Computed values

| formula | space group | theory | result |
|---|---|---|---|
| Pr<sub>2</sub>AuP<sub>3</sub> | Pnma | r2SCAN meta-GGA | nearest neighbours (P–P) 2.19 Å; nearest neighbours (Au–P) 2.45 Å; nearest neighbours (Pr–P) 2.96 Å |
| Na<sub>3</sub>TbTm<sub>2</sub>Te<sub>6</sub> | C2/m | r²SCAN+rVV10 | nearest neighbours (Tm–Te) 3.04 Å; nearest neighbours (Tb–Te) 3.08 Å; nearest neighbours (Na–Te) 3.18 Å |
| Ra2BiAt | R-3m | r²SCAN+rVV10 | nearest neighbours (Ra–Bi) 3.57 Å; nearest neighbours (Ra–At) 3.90 Å |
| Sc<sub>4</sub>Mg<sub>3</sub>Ag | P4/mmm | r2SCAN meta-GGA | nearest neighbours (Sc–Ag) 2.98 Å; nearest neighbours (Sc–Mg) 3.08 Å |
| NaAgSnI<sub>4</sub> | Imma | r²SCAN+rVV10 | nearest neighbours (Ag–I) 2.79 Å; nearest neighbours (Na–I) 3.13 Å; nearest neighbours (Sn–I) 3.16 Å |
| tetragonal LaOF | - | r2SCAN meta-GGA | nearest neighbours (La–O) 2.39 Å; nearest neighbours (La–F) 2.63 Å |
| Sm2(SeO3)3 | P-1 | r2SCAN meta-GGA | nearest neighbours (Se–O) 1.65 Å; nearest neighbours (Sm–O) 2.33 Å |
| Ag3Zn2Al2 | P-1 | r2SCAN meta-GGA | nearest neighbours (Ag–Al) 2.67 Å; nearest neighbours (Zn–Zn) 2.69 Å |
| C<sub>32</sub>H<sub>40</sub>Cl<sub>4</sub>N<sub>2</sub>Pd | P-1 | r²SCAN+rVV10 | nearest neighbours (H–C) 1.08 Å; nearest neighbours (C–C) 1.39 Å; nearest neighbours (N–C) 1.49 Å; nearest neighbours (Pd–Cl) 2.32 Å |
| CaAg<sub>2</sub>Ga<sub>3</sub> | C2/m | r2SCAN meta-GGA | nearest neighbours (Ga–Ga) 2.59 Å; nearest neighbours (Ag–Ga) 2.68 Å; nearest neighbours (Ca–Ga) 3.07 Å |
| Ti4Nb2Mn | C2/m | r2SCAN meta-GGA | nearest neighbours (Ti–Mn) 2.61 Å; nearest neighbours (Nb–Mn) 2.62 Å; nearest neighbours (Ti–Ti) 2.79 Å |
| Cu<sub>7</sub>Zn<sub>4</sub>Al | P-1 | r2SCAN meta-GGA | nearest neighbours (Cu–Zn) 2.52 Å; nearest neighbours (Cu–Al) 2.55 Å |